DFT results

LiK2Sb [R3m] by optB88-vdW → formation energy -0.57 eV/atom